Relaxed structures from a DFT study of Os on Sn's site in SnO2 (P42/mnm)

They can include metastable forms, forms that only their symmetry keeps from distorting, and reference structures, such as a clean host or a free molecule. Many lattices were held, and may come from another functional. Learned potentials proposed many of the starting structures, and made any amorphous part.

A supercell with the defect (80 O, 1 Os and 39 Sn atoms, charge +3, net moment 1 μB), relaxed in HSE06:
120
Lattice="9.5191 -4.7596 -6.4013 -4.7596 -9.5191 6.4013 -9.5191 4.7596 -6.4013" pbc="T T T"
O 0.874 -0.868 -11.365
O 1.444 -3.259 -9.627
O -1.429 -1.449 -9.638
Sn 0 0 -9.568
O -3.259 1.425 -9.632
O -3.858 -5.728 -7.983
O -0.917 -3.846 -8.003
O 3.853 -3.838 -8.016
Sn -2.361 -2.39 -7.989
Sn 2.392 -2.378 -8.004
O -3.799 -0.936 -8.014
O 0.925 -0.922 -8.008
O -5.633 0.896 -8.004
O -3.453 -8.203 -6.401
O -1.506 -6.248 -6.401
O 3.304 -6.218 -6.401
Sn 0.017 -4.757 -6.401
Sn 4.743 -4.759 -6.402
Sn -4.767 -4.748 -6.401
O -3.292 -3.315 -6.401
O 1.471 -3.301 -6.401
O 6.212 -3.3 -6.402
O -6.2 -1.472 -6.401
O -1.438 -1.464 -6.401
Sn -4.72 -0.041 -6.401
Sn 0 0 -6.402
O -3.296 1.448 -6.401
O -8.046 1.459 -6.402
O -5.634 -8.651 -4.965
O -0.972 -8.597 -4.828
O 3.851 -8.594 -4.799
Sn 7.11 -7.184 -4.76
Sn -7.207 -7.082 -4.815
Sn -2.351 -7.096 -4.761
Sn 2.38 -7.139 -4.8
O -3.858 -5.727 -4.819
O 0.909 -5.685 -4.799
O 5.732 -5.682 -4.828
O -5.689 -3.855 -4.798
O -0.917 -3.846 -4.8
O 3.853 -3.838 -4.787
Sn -7.139 -2.38 -4.8
Sn -2.361 -2.39 -4.814
Sn 2.392 -2.378 -4.798
O -8.59 -0.905 -4.798
O -3.799 -0.936 -4.788
O 0.926 -0.922 -4.795
O -5.634 0.897 -4.799
Sn -7.072 2.323 -4.815
O -1.5 -10.945 -3.231
Sn -0.027 -9.491 -3.209
Sn 4.745 -9.533 -3.193
O -3.331 -8.071 -3.237
O 1.444 -8.053 -3.204
O 6.226 -8.083 -3.173
O -6.204 -6.26 -3.226
O -1.467 -6.196 -3.174
O 3.316 -6.226 -3.204
Sn -4.775 -4.773 -3.208
Sn 4.787 -4.787 -3.209
Sn -9.546 -4.732 -3.192
Sn 0.014 -4.746 -3.194
O -8.075 -3.294 -3.197
O -3.293 -3.323 -3.229
O 1.444 -3.258 -3.175
O -6.203 -1.466 -3.197
O -10.987 -1.436 -3.228
O -1.429 -1.448 -3.164
Sn -9.504 0.014 -3.208
Sn -4.733 -0.027 -3.192
Sn 0 0 -3.236
O -3.259 1.426 -3.17
Sn 2.311 -11.841 -1.586
O 0.873 -10.415 -1.602
O -5.685 -8.598 -1.607
O -0.961 -8.583 -1.613
O 3.83 -8.615 -1.603
Sn -7.152 -7.142 -1.603
Sn -2.398 -7.128 -1.588
Sn 2.38 -7.139 -1.601
O -8.612 -5.681 -1.615
O -3.842 -5.672 -1.601
O 0.929 -5.664 -1.603
O -10.491 -3.838 -1.574
O -5.668 -3.834 -1.603
O -0.902 -3.791 -1.582
Sn -7.139 -2.38 -1.602
Sn -2.41 -2.424 -1.641
Sn 2.447 -2.437 -1.586
Sn -11.87 -2.336 -1.641
O -8.61 -0.925 -1.603
O -3.787 -0.922 -1.574
O 0.875 -0.868 -1.436
O -1.464 -10.968 0
O 3.286 -10.978 0
Sn -0.04 -9.477 0
O -3.321 -8.054 0
O 1.441 -8.048 0
O -10.971 -6.219 0
O -6.231 -6.218 0
O -1.468 -6.203 0
Sn -9.502 -4.761 0
Sn -4.777 -4.762 0
Sn 0.007 -4.771 0
O -8.063 -3.301 0
O -3.253 -3.271 0
O -1.305 -1.314 0
Os 0 0 -0.001
O 0.873 -10.416 1.602
O -5.685 -8.598 1.606
O -0.961 -8.583 1.613
Sn -7.152 -7.142 1.603
Sn -2.398 -7.128 1.588
O -8.612 -5.681 1.615
O -3.843 -5.672 1.601
O -0.902 -3.792 1.582
O -1.501 -10.945 3.231
O -3.331 -8.071 3.237
O -6.204 -6.261 3.226
O -5.633 -8.651 4.966
